Within r2SCAN-D4/SMD//B3LYP-D4, aq. Br2 oxidation of GaCl2(H2O)-AsH2 (Ga-As bond, GaAs cluster model) (3 additional explicit water molecules, 1 M etchant, stepwise oxidation) (remark: this method missed its lab check; the metal has fewer neighbors than in many solids, so may react far more easily than its film; the metal may hold too few waters; ωB97M-V's barriers on metals are below measured ones) is found to have a Gibbs energy barrier at 25 °C (largest rise from the reactants or any minimum reached first) of 92.4 kJ/mol and a log10 of the Eyring rate per bond in s⁻¹ (25 °C, 1 mol/L of etchant) of -3.4.
Within ωB97M-V/C-PCM//B3LYP-D4, the reaction in which HF cleaves the Si–O bond of the borosilicate glass model fragment SiF3-OB(OH)2 in an aqueous medium (associative pathway, 3 additional explicit waters, etchant concentration 1 mol/L) (remark: this method missed its lab check) is found to have a Gibbs energy barrier at 25 °C (largest rise from the reactants or any minimum reached first) of 37.1 kJ/mol and a log10 of the Eyring rate per bond in s⁻¹ (25 °C, 1 mol/L of etchant) of 6.3.
the Si(NHSiH3)2(OH)-NHSiH3 + HCl reaction in water (Si–N bond breaking, silicon nitride cluster model) (3 more explicit waters, c(etchant) = 1 mol/L, etchant preassembled, direct reaction with no adduct, alternative to the lowest route found) was studied in LC-ωPBE-D3(BJ)/SMD//B3LYP-D4 (remark: this method missed its lab check; ωB97M-V's Si-N barriers are far below those from measured etch rates), where its Gibbs energy barrier at 25 °C (largest rise from the reactants or any minimum reached first) equals 50.1 kJ/mol.
the reaction of the SiGe model cluster SiH2(GeH3)-GeH3 with HF2⁻ and NH4⁺ in water that breaks the Si–Ge bond (3 additional explicit water molecules, 1 M preassociated etchant, alternative associative pathway, not the lowest path found) was studied in r2SCAN-D4/SMD//B3LYP-D4 (remark: this method missed its lab check; ωB97M-V's barriers for Ge and SiGe are far above those from measured etch rates), where its Gibbs energy barrier at 25 °C (largest rise from the reactants or any minimum reached first) equals 88.9 kJ/mol.
Within ωB97M-V/SMD//B3LYP-D4, HF2⁻-mediated Si–N bond scission in the SiBN model cluster Si(NH2)3-NHBH2 in water (associative pathway, 3 additional explicit waters, etchant concentration 1 mol/L) (remark: this method missed its lab check; probably overstates the barrier, as another protonated group would leave first; a lower path may exist; ωB97M-V's Si-N barriers are far below those from measured etch rates) is found to have a Gibbs energy barrier at 25 °C (largest rise from the reactants or any minimum reached first) of 88.8 kJ/mol, a log10 of the Eyring rate per bond in s⁻¹ (25 °C, 1 mol/L of etchant) of -2.8 and a log10 of the second-order Eyring rate constant per bond in L mol⁻¹ s⁻¹ (25 °C, dilute limit) of 0.8.
Within LC-ωPBE-D3(BJ)/SMD//B3LYP-D4, the aqueous cleavage of the Si-O bond of SiF2-O in the ring SiF2O(SiH2O)2 (a cluster model of strained SiO2) by water (neat H₂O, associative path, 3 added explicit H₂O) (remark: this method missed its lab check) is found to have a Gibbs energy barrier at 25 °C (largest rise from the reactants or any minimum reached first) of 37.0 kJ/mol and a log10 of the Eyring rate per bond in s⁻¹ (25 °C, in pure water) of 6.3.
Within DLPNO-CCSD(T)/CBS//B3LYP-D4 plus ωB97M-V/SMD solvation, Si–H cleavage of Si(OH)3-H by F⁻ (in water) (associative pathway, 3 additional explicit waters, etchant concentration 1 mol/L) (remark: this method missed its lab check) is found to have a Gibbs energy barrier at 25 °C (largest rise from the reactants or any minimum reached first) of 80.9 kJ/mol and a log10 of the Eyring rate per bond in s⁻¹ (25 °C, 1 mol/L of etchant) of -1.4.
the aqueous cleavage of the Si-C bond of Si(OH)3-CH2NH2 (a cluster model of a low-k film, as made or after a plasma) by HF (3 further explicit waters, etchant at 1 mol/L, associative path) was studied in PBE0-D3(BJ)/SMD//B3LYP-D4 (remark: this method missed its lab check), where its Gibbs energy barrier at 25 °C (largest rise from the reactants or any minimum reached first) equals 118.6 kJ/mol and its log10 of the Eyring rate per bond in s⁻¹ (25 °C, 1 mol/L of etchant) equals -8.0.
the aqueous-phase hydrolysis of the Ga-O linkage by H3O⁺ in the Ga(OH)F(H2O)-OGa(OH)2(H2O) cluster representing Ga2O3 (with 3 extra water molecules treated explicitly, 1 mol L⁻¹ etchant, via hydrolysis) was studied in PBE0-D3(BJ)/SMD//B3LYP-D4 (remark: this method missed its lab check; the metal has fewer neighbors than in many solids, so may react far more easily than its film; the metal may hold too few waters; ωB97M-V's barriers on metals are below measured ones; forms with a further bridge, which can be much lower, were left out), where its Gibbs energy barrier at 25 °C (largest rise from the reactants or any minimum reached first) equals 34.5 kJ/mol and its log10 of the Eyring rate per bond in s⁻¹ (25 °C, 1 mol/L of etchant) equals 6.7.
Within ωB97M-V/C-PCM//B3LYP-D4, the aqueous cleavage of the Si-Ge bond of Si(SiH3)2(OH)-GeH3 (a cluster model of SiGe) by OH⁻ (3 further explicit waters, etchant at 1 mol/L, direct path with no adduct) (remark: this method missed its lab check; ωB97M-V's barriers for Ge and SiGe are far above those from measured etch rates) is found to have a Gibbs energy barrier at 25 °C (largest rise from the reactants or any minimum reached first) of 52.3 kJ/mol and a log10 of the Eyring rate per bond in s⁻¹ (25 °C, 1 mol/L of etchant) of 3.6.
hydrolysis of the Ge–Si bond in the SiGe cluster model GeH(GeH3)(SiH3)-SiH3 by H2O in aqueous solution (direct mechanism in pure water, no adduct, 3 extra explicit H2O) was studied in LC-ωPBE-D3(BJ)/SMD//B3LYP-D4 (remark: this method missed its lab check; ωB97M-V's barriers for Ge and SiGe are far above those from measured etch rates), where its Gibbs energy barrier at 25 °C (largest rise from the reactants or any minimum reached first) equals 209.2 kJ/mol and its log10 of the Eyring rate per bond in s⁻¹ (25 °C, in pure water) equals -23.9.
Within PBE0-D3(BJ)/SMD//B3LYP-D4, H3O⁺-assisted cleavage of the Sc–O bond by HF in water for the Sc(OH)2(H2O)-OSc(OH)2(H2O) cluster model of Sc2O3 (reactants plus 3 explicit H2O, preformed etchant complex conc. 1 M, incoming group attaches to the metal first) (remark: this method missed its lab check; the metal has fewer neighbors than in many solids, so may react far more easily than its film; the metal may hold too few waters; ωB97M-V's barriers on metals are below measured ones; forms with a further bridge, which can be much lower, were left out) is found to have a Gibbs energy barrier at 25 °C (largest rise from the reactants or any minimum reached first) of 49.6 kJ/mol and a log10 of the Eyring rate per bond in s⁻¹ (25 °C, 1 mol/L of preassociated etchant) of 4.1.
Within PBE0-D3(BJ)/SMD//B3LYP-D4, the aqueous cleavage of the Si-O bond of Si(OSiH3)2F-OSiH3 (a cluster model of SiO2) by HF with H3PO4 (3 further explicit waters, etchant at 1 mol/L, its parts already together, associative path) (remark: this method missed its lab check) is found to have a Gibbs energy barrier at 25 °C (largest rise from the reactants or any minimum reached first) of 64.4 kJ/mol and a log10 of the Eyring rate per bond in s⁻¹ (25 °C, 1 mol/L of preassociated etchant) of 1.5.
the aqueous cleavage of the Si-H bond of SiH(SiH3)2-H (a cluster model of silicon) by two HF (3 extra explicit H2O, [preassociated etchant] = 1 M, associative mechanism) was studied in ωB97M-V/SMD//B3LYP-D4 (remark: this method missed its lab check), where its Gibbs energy barrier at 25 °C (largest rise from the reactants or any minimum reached first) equals 92.5 kJ/mol and its log10 of the Eyring rate per bond in s⁻¹ (25 °C, 1 mol/L of preassociated etchant) equals -3.4.
Within PBE0-D3(BJ)/SMD//B3LYP-D4, the aqueous cleavage of the Si-O bond of Si(OSiH3)(CH3)2-OSiH3 (a cluster model of a low-k organosilicate) by water (3 further explicit waters, in pure water, associative path) (remark: this method missed its lab check) is found to have a Gibbs energy barrier at 25 °C (largest rise from the reactants or any minimum reached first) of 127.3 kJ/mol and a log10 of the Eyring rate per bond in s⁻¹ (25 °C, in pure water) of -9.5.
Within ωB97M-V/SMD//B3LYP-D4, the Si(NH2)2(OH)-NHSiH3 + HF reaction in water (Si–N bond breaking, silicon nitride cluster model) (3 additional explicit H₂O, etchant at 1 mol L⁻¹, alternative pathway (associative) rather than the lowest found) (remark: this method missed its lab check; ωB97M-V's Si-N barriers are far below those from measured etch rates) is found to have a Gibbs energy barrier at 25 °C (largest rise from the reactants or any minimum reached first) of 52.3 kJ/mol.
Within LC-ωPBE-D3(BJ)/SMD//B3LYP-D4, Si-O bond breaking by H3PO4(aq) in SiO2 modeled as a Si(OH)3-OSiF3 cluster (3 additional explicit H₂O, etchant at 1 mol L⁻¹, alternative pathway (associative) rather than the lowest found) (remark: this method missed its lab check) is found to have a Gibbs energy barrier at 25 °C (largest rise from the reactants or any minimum reached first) of 74.7 kJ/mol.
the aqueous cleavage of the Si-Si bond of Si(SiH3)(PH2)(OH)-SiH3 (a cluster model of silicon with phosphorus) by OH⁻ (associative pathway, 3 additional explicit waters, etchant concentration 1 mol/L) was studied in ωB97M-V/C-PCM//B3LYP-D4 (remark: this method missed its lab check), where its Gibbs energy barrier at 25 °C (largest rise from the reactants or any minimum reached first) equals 54.4 kJ/mol and its log10 of the Eyring rate per bond in s⁻¹ (25 °C, 1 mol/L of etchant) equals 3.3.
Within ωB97M-V/SMD//B3LYP-D4, the aqueous-phase reaction of F⁻/NH4⁺ with the low-k OSG model cluster Si(OSiH3)3–CH3 that breaks the Si–C bond (3 additional explicit water molecules, 1 M preassociated etchant, alternative associative pathway, not the lowest path found) (remark: this method missed its lab check) is found to have a Gibbs energy barrier at 25 °C (largest rise from the reactants or any minimum reached first) of 182.3 kJ/mol.
the breaking of the silicon-silicon bond in SiH(SiH3)(OH)-SiH3 (a molecular model of silicon) by the OH⁻ ion in water (associative pathway, 3 additional explicit waters, etchant concentration 1 mol/L) was studied in ωB97M-V/C-PCM//B3LYP-D4 (remark: this method missed its lab check), where its Gibbs energy barrier at 25 °C (largest rise from the reactants or any minimum reached first) equals 49.7 kJ/mol and its log10 of the Eyring rate per bond in s⁻¹ (25 °C, 1 mol/L of etchant) equals 4.1.
Within LC-ωPBE-D3(BJ)/SMD//B3LYP-D4, the aqueous-phase hydrolysis of the Ga-P linkage by H3O⁺ in the Ga(OH)2(H2O)-PH2 cluster representing GaP (1 further explicit water, etchant at 1 mol/L, hydrolysis) (remark: this method missed its lab check; the metal has fewer neighbors than in many solids, so may react far more easily than its film; the metal may hold too few waters; with so few waters the separated reactants lie too high, so the etchant seems too reactive; ωB97M-V's barriers on metals are below measured ones) is found to have a Gibbs energy barrier at 25 °C (largest rise from the reactants or any minimum reached first) of 49.0 kJ/mol and a log10 of the Eyring rate per bond in s⁻¹ (25 °C, 1 mol/L of etchant) of 4.2.
Within PBE0-D3(BJ)/SMD//B3LYP-D4, the aqueous cleavage of the Ge-Si bond of Ge(SiH3)2(OH)-SiH3 (a cluster model of SiGe) by water (3 further explicit waters, in pure water, direct path with no adduct) (remark: this method missed its lab check; ωB97M-V's barriers for Ge and SiGe are far above those from measured etch rates) is found to have a Gibbs energy barrier at 25 °C (largest rise from the reactants or any minimum reached first) of 159.8 kJ/mol and a log10 of the Eyring rate per bond in s⁻¹ (25 °C, in pure water) of -15.2.
the aqueous cleavage of the Si-O bond of SiH3-OH by HF2⁻ (3 further explicit waters, etchant at 1 mol/L, associative path) was studied in LC-ωPBE-D3(BJ)/SMD//B3LYP-D4 (remark: this method missed its lab check), where its Gibbs energy barrier at 25 °C (largest rise from the reactants or any minimum reached first) equals 61.5 kJ/mol and its log10 of the Eyring rate per bond in s⁻¹ (25 °C, 1 mol/L of etchant) equals 2.0.
the aqueous cleavage of the Si-N bond of Si(OPO(OH)2)(OH)2-NHSiH3 (a cluster model of nitride in phosphoric acid) by OH⁻ (associative pathway, 3 additional explicit waters, etchant concentration 1 mol/L) was studied in r2SCAN-D4/SMD//B3LYP-D4 (remark: this method missed its lab check; ωB97M-V's Si-N barriers are far below those from measured etch rates), where its Gibbs energy barrier at 25 °C (largest rise from the reactants or any minimum reached first) equals 58.6 kJ/mol and its log10 of the Eyring rate per bond in s⁻¹ (25 °C, 1 mol/L of etchant) equals 2.5.